A defect pair of a Sc atom occupying a Mg lattice site and a Mg vacancy defect in periclase (magnesium monoxide) (charge 0, spin 1/2, about Cs symmetry, nucleus: Sc with 6 O at 2.03 to 2.18 Å, part of the defect, 4.59 Å from the atom with the most spin) was studied in PBEsol on HSE06 geometries (remark: HSE06, which gave the structure, may spread the hole too far), where its net spin on the atom (in its Voronoi cell) equals 0.000 electrons. Within r2SCAN on HSE06 geometries, a defect pair of a Ti atom occupying a Si lattice site and a C interstitial in 4H-carborundum (4H polytype, charge -1, spin 1/2, on the quasi-cubic site of Si, about Cs symmetry, nucleus: C with 1 C at 1.38 Å, 1 Si at 1.71 Å and 1 Ti at 1.91 Å, part of the defect and with the most spin) is found to have a net spin on the atom (in its Voronoi cell) of 0.487 electrons. Co on La's site in hexagonal La2O3 (P-3m1) (charge +2, spin 3, about Cs symmetry, nucleus: Co with 4 O at 1.79 to 1.84 Å, part of the defect and with the most spin) was studied in HSE (remark: a lower, rearranged state exists), where its net spin on the atom (in its Voronoi cell) equals 3.240 electrons, its net s spin on the atom (in its PAW sphere) equals -0.010 electrons, its net p spin on the atom (in its PAW sphere) equals 0.069 electrons and its net d spin on the atom (in its PAW sphere) equals 3.133 electrons. Ag on Sn's site in rutile SnO2 (P42/mnm) (charge 0, spin 1/2, about C2h symmetry, nucleus: Sn with 6 O at 2.05 to 2.09 Å, 3.71 Å from the atom with the most spin, mean of 2 alike) was studied in DD-PBE0 on HSE06 geometries, where its net spin on the atom (in its Voronoi cell) equals 0.000 electrons. A defect pair of S at a substitutional site and Sb at a substitutional site in diamond cubic elemental silicon (charge 0, spin 1/2, about C3v symmetry, nucleus: Si with 4 Si at 2.35 to 2.36 Å, 3.86 Å from the atom with the most spin, mean of 3 alike) was studied in r2SCAN on HSE06 geometries (remark: the cell is far too small for this state), where its net spin on the atom (in its Voronoi cell) equals 0.011 electrons. Co on Hf's site in HfSiO4 (I41/amd) (charge -1, spin 2, about C2v symmetry, nucleus: Hf with 8 O at 2.10 to 2.28 Å, 3.49 Å from the atom with the most spin, mean of 2 alike) was studied in HSE, where its net spin on the atom (in its Voronoi cell) equals 0.002 electrons and its net d spin on the atom (in its PAW sphere) equals 0.002 electrons. Within r2SCAN on HSE06 geometries, Cr on Hf's site in HfZrO4 (Pc) (polar orthorhombic phase, Hf and Zr in alternate (001) planes, charge -1, spin 3/2, about C1 symmetry, nucleus: O with 1 Cr at 2.00 Å, 1 Hf at 2.03 Å and 1 Zr at 2.15 Å, 2.0 Å from the atom with the most spin) is found to have a net spin on the atom (in its Voronoi cell) of 0.016 electrons. Within r2SCAN on HSE06 geometries, a defect pair of a Si atom occupying an In lattice site and interstitial H in zinc blende indium monophosphide (charge +1, spin 1/2, about C3v symmetry, nucleus: P with 1 H at 1.58 Å and 3 In at 2.55 Å, with the most spin) (remark: this charge is never the stable one) is found to have a net spin on the atom (in its Voronoi cell) of 0.301 electrons. Interstitial Ir in zinc blende gallium monoarsenide (charge +2, spin 1/2, about Cs symmetry, nucleus: Ga with 4 As at 2.44 to 2.47 Å, 4.1 Å from the atom with the most spin, mean of 2 alike) was studied in HSE, where its net spin on the atom (in its Voronoi cell) equals 0.026 electrons, its net s spin on the atom (in its PAW sphere) equals 0.005 electrons, its net p spin on the atom (in its PAW sphere) equals 0.016 electrons and its net d spin on the atom (in its PAW sphere) equals 0.004 electrons. A Tc atom occupying a Ga lattice site in zinc blende gallium monophosphide (F-43m) (charge -1, spin 1/2, about C3v symmetry, nucleus: Tc with 4 P at 2.29 to 2.33 Å, part of the defect and with the most spin) was studied in r2SCAN on HSE06 geometries, where its net spin on the atom (in its Voronoi cell) equals 0.499 electrons. F on O's site next to F on O's site in rutile TiO2 (P42/mnm) (charge 0, spin 1, about C2 symmetry, nucleus: Ti with 6 O at 1.91 to 2.00 Å, 3.56 Å from the atom with the most spin, mean of 2 alike) was studied in HSE, where its net spin on the atom (in its Voronoi cell) equals 0.016 electrons, its net s spin on the atom (in its PAW sphere) equals 0.001 electrons, its net p spin on the atom (in its PAW sphere) equals 0.001 electrons and its net d spin on the atom (in its PAW sphere) equals 0.017 electrons. Vanadium (V, which isn't a vacancy) on Hf's site in monoclinic HfO2 (P21/c) (charge 0, spin 1/2, about C1 symmetry, nucleus: Hf with 7 O at 2.04 to 2.24 Å, 3.39 Å from the atom with the most spin) was studied in r2SCAN on HSE06 geometries, where its net spin on the atom (in its Voronoi cell) equals 0.003 electrons.